First-principles data

W5Ag3 (C2/m) by LAK -> density of states within about 0.2 eV of the Fermi energy 0.636 states/eV per atom
Ni3Sb4 (C2/m), 5 GPa by MVS -> density of states within about 0.2 eV of the Fermi energy 0.463 states/eV per atom
Sr2RuAlO6 (Fm-3m) by WC (remark: not the ground state) -> density of states within about 0.2 eV of the Fermi energy 0.319 states/eV per atom, degree of spin polarisation around E_F 12.07 %, maximum site-projected spin moment 1.480 μ_B
MgCrO3 (Cmcm) by r2SCAN -> density of states within about 0.2 eV of the Fermi energy 0.710 states/eV per atom, degree of spin polarisation around E_F 100 %, maximum site-projected spin moment 2.025 μ_B